Simulation summary

SmNiSi$_3$ (space group Cmmm, No. 65)
functional: r²SCAN
mass per unit volume: 5.81 g/cm3
energy above the convex hull of competing phases: -1 meV per atom
total DOS at the Fermi energy: 0.24 per eV per atom

La4Se2Cl3 (space group P-3m1)
functional: r²SCAN+rVV10
mass per unit volume: 5.41 g/cm3
energy above the convex hull of competing phases: 35 meV per atom
atomization energy per atom: 5.18 eV/atom
total DOS at the Fermi energy: 0.46 per eV per atom

ordered Mg$_{0.25}$Cd$_{0.25}$Zn$_{0.5}$Se (space group I$\bar{4}$, No. 82)
functional: r²SCAN+rVV10
mass per unit volume: 4.90 g/cm3
energy above the convex hull of competing phases: 15 meV per atom
atomization energy per atom: 3.11 eV/atom

GaCrO$_3$ (space group R$\bar{3}$, No. 148)
functional: r²SCAN+U
mass per unit volume: 5.81 g/cm3
energy above the convex hull of competing phases: 13 meV per atom

CaCoOTe (space group P6$_3$mc, No. 186)
functional: r²SCAN+rVV10
mass per unit volume: 4.97 g/cm3
energy above the convex hull of competing phases: 157 meV per atom
atomization energy per atom: 4.70 eV/atom

Ag2HgSnTe3S (space group Cm)
functional: r²SCAN+rVV10
mass per unit volume: 6.42 g/cm3
energy above the convex hull of competing phases: 44 meV per atom
atomization energy per atom: 2.79 eV/atom

Ti$_2$WO$_6$ (space group P$\bar{3}$1m, No. 162)
functional: r²SCAN+U
mass per unit volume: 6.49 g/cm3
energy above the convex hull of competing phases: 56 meV per atom

WMnP2 (space group P21/m)
functional: r²SCAN
mass per unit volume: 8.85 g/cm3
energy above the convex hull of competing phases: 7 meV per atom
atomization energy per atom: 5.00 eV/atom
total DOS at the Fermi energy: 0.33 per eV per atom